At the r2SCAN level, a Zr2Ni2Sn(110) slab [P4/mbm, no. 127] (terminated by half a layer of Sn over Zr) shows a work function of 4.23 eV. According to r2SCAN, a SrCu2S2(001) slab [Pnma, no. 62] (terminated by SrS over Cu, from the bulk band edges) has an electron affinity χ of 1.87 eV. At the r²SCAN+rVV10 with HSE06 band edges level, the Si_Ga defect in CaGa2Se4 (calcium selenogallate) [I422, no. 97] (remark: further charges may be stable) shows a (1+/1-) level relative to the valence band maximum of 2.37 eV and a (1+/1-) level's depth below the conduction band minimum of 0.25 eV. According to r2SCAN, Si and Zr on each other's sites in Mn5Si3-type Zr5Si3 [P63/mcm] (charge: 0) has an energy cost of swapping two nearby atoms of 4.86 eV. According to HSE06, a Ba2Ca(BO3)2(20-1) slab [C2/m, no. 12] (terminated by BO over Ba, from the bulk band edges) has an electron affinity χ of 0.26 eV. According to r²SCAN+rVV10, ZrGeTe3Se [Cmc21, no. 36] has an E_vac − E_CBM (monolayer) of 4.14 eV, a single-layer thickness (outermost atoms, center to center) of 7.29 Å, a bulk layer spacing d of 7.83 Å and a closest interlayer contact distance of 3.54 Å. According to DD-RSH-CAM, the V_Se defect in Mg2GeSe4 [Pnma, no. 62] (Wyckoff 8d, x = 0.17, y = 0.52, z = 0.25) (remark: further charges may be stable) has a (2+/1+) level relative to the valence band maximum of 1.10 eV, a (2+/1+) level's depth below the conduction band minimum of 1.82 eV, a (1+/0) level relative to the valence band maximum of 1.13 eV and a (1+/0) level's depth below the conduction band minimum of 1.79 eV. According to r2SCAN, a neutral Sr vacancy in SrFe2As2 [I4/mmm] (Sr-rich) has an E_f (unrelaxed) of 3.36 eV and a total magnetic moment change ΔM of 0.0 Bohr magnetons. According to HSE06, the (N_O–Ge_La) defect complex in A-type lanthanum(III) oxide (remark: Ge_La–N_O(+8) may not be converged; shallow levels aren't counted) has a highest stable charge state of 8 e. At the r²SCAN+rVV10 with HSE06 band edges level, the Se_Cd defect in wurtzite cadmium(II) selenide [P63mc, no. 186] (remark: further charges may be stable) shows a luminescence band width at 300 K for capture of an electron by the defect with charge +1 of 0.39 eV. At the r2SCAN level, karrooite (MgTi2O5) [Cmcm] shows a distance to the convex hull of 0.0 meV per atom, a cohesive energy of the solid of 6.44 eV atom⁻¹ and a density ρ of 3.66 g/cc. Measurements on it find a density of 3.66 g/cm³ (theoretical full density). According to r²SCAN+U, a MgMnGe2O6(110) slab [C2/c, no. 15] (terminated by O over Mn) has an isotropic part of the surface stress tensor (positive for tension) of 1.7 N/m.